Calculated properties

1. yttrium copper silicide (Y3Cu4Si4) (No. 71), (001) surface plane, YSi2 termination above Y: r2SCAN vacuum work function 4.20 eV
2. Rb2WO4 (rubidium tungstate) (No. 12), (001) surface plane, O termination above O and Rb: r2SCAN position of filled surface states above the valence band edge 0.11 eV, directionally averaged tensile surface stress 0.4 N/m
3. gold niobium telluride (Au3NbTe4) (No. 215), N incorporated on the Te sublattice: r2SCAN+rVV10 with HSE06 band edges (0/−1) defect level above the top of the valence band 0.05 eV, (0/−1) defect level below the bottom of the conduction band 1.52 eV
4. lanthanum scandium aluminum oxide (La2ScAlO6) (No. 14), Si incorporated on the Al sublattice: r2SCAN with HSE06 band edges (remark: further charges may be stable) luminescence band width at room temperature for capture of a hole by the defect with charge 0 0.59 eV